## amorphous InGaZnO4 of low density (5.24 g/cm³), O atom (bonded to 3 In; to 4 In without the defect; 3.00 Å from the defect) at an O vacancy holding one H (charge -1; as H on metal; the missing O was bonded to 2 In and 1 Ga; nearest metals In at 1.6 Å, In at 2.0 Å, In at 2.9 Å, In at 3.5 Å and Ga at 3.5 Å)
r²SCAN results
remark: such values missed their lab check; a learned potential made the glass; metals trap two of the electrons, and in HSE06 such forms are almost never as stable as charge +1
C_Q (e²qQ/h) of ¹⁷O: 5.57 MHz
asymmetry parameter of the nuclear quadrupole interaction: 0.23

## cyclo[CH2CH2CH2CH2CH2CH2CH2CH2] adsorbed on Rh(211)
detailed balance with unit sticking on optB88-vdW//rev-vdW-DF2 results
remark: the same calculation in rev-vdW-DF2 missed its lab check on binding energies
common logarithm of the desorption rate coefficient k_des in s⁻¹ at 200 °C: 4.9
common logarithm of the desorption rate coefficient k_des in s⁻¹ at 300 °C: 7.0
common logarithm of the desorption rate coefficient k_des in s⁻¹ at 400 °C: 8.3

## one NH3 molecule on free-standing monolayer h-BN with a ten-atom hole (two fused rings) whose 8 rim atoms each carry one H, saddle-point configuration for permeation, upper denotes one of the optimized defect's two different faces
r2SCAN+rVV10 results
remark: a lower path may be missing
ν_harm of the permeant's 7th highest vibration with the membrane immobilised: 272 cm-1
ν_harm of the permeant's 8th highest vibration with the membrane immobilised: 231 cm-1
ν_harm of the permeant's 9th highest vibration with the membrane immobilised: 206 cm-1
ν_harm of the permeant's 10th highest vibration with the membrane immobilised: 102 cm-1
wavenumber of the imaginary mode along the path with the sheet atoms held in place: 127 cm-1

## 4H-carborundum [P6₃mc], complex of a C interstitial and a P-for-C substitution, polytype 4H, defect charge +1, local symmetry C1
r²SCAN results
C–C bond length at the defect: 1.481 Å
total magnetic moment (spin contribution): 0 μ_B

## a-Si₂N₂O with mixed termination (1.7 NH₂ + 3.4 OH + 3.4 NH per nm²), reaction O-H* + SiH3Me → O-SiH2Me* + H2 (SiH3Me = methylsilane), in-plane cell area 1.18 nm²
r2SCAN+rVV10 results
remark: one patch of a glass that a learned potential made; the slab has a lower form
atoms-in-molecules (AIM) charge of the reacting O atom at the transition state: -1.57 e
atoms-in-molecules (AIM) charge of the reacting Si atom at the transition state: 2.90 e

## amorphous indium-gallium oxide (2:1 In:Ga), O atom (bonded to 3 Ga; to 1 In and 2 Ga without the defect; 3.23 Å from the defect) at interstitial H (charge +1; as a hydroxyl; nearest metals Ga at 2.3 Å, Ga at 2.5 Å, In at 2.7 Å, In at 3.1 Å and In at 3.3 Å)
LAK on r2SCAN geometries results
remark: such values missed their lab check; a learned potential made the glass; includes a lasting rearrangement of the glass
C_Q (e²qQ/h) of ¹⁷O: 5.11 MHz

## reaction TiCpCl* → Ti(Cp)* + Cl* on Si-terminated TiSi(210) (axes b < c < a)
harmonic transition-state theory on r2SCAN+rVV10//rev-vdW-DF2 results
remark: the same calculation in rev-vdW-DF2 missed its lab check on barriers
base-10 logarithm of the forward reaction rate constant in s⁻¹ at 200 °C: 4.2
base-10 logarithm of the forward reaction rate constant in s⁻¹ at 300 °C: 6.0
base-10 logarithm of the forward reaction rate constant in s⁻¹ at 400 °C: 7.1
log10 of the reverse rate constant in s⁻¹ at 300 °C, per site at unit coverages: 13.1

## clean Cu(111) surface, one impact of a neutral 15 eV Ar atom, incidence along the surface normal, impact parameters of 0.71 Å and 1.90 Å with respect to two first-layer Cu atoms, surface temperature 0 K, depth counted downward from the top host atom
r2SCAN molecular dynamics results
remark: one trajectory, not a mean
ΔPE at 53 fs: 6.11 eV
ΔPE at 70.6 fs: 5.08 eV
ΔPE at 86.8 fs: 6.87 eV
ΔPE at 102.3 fs: 6.38 eV
ΔPE at 117.5 fs: 7.21 eV
ΔPE at 132.7 fs: 7.38 eV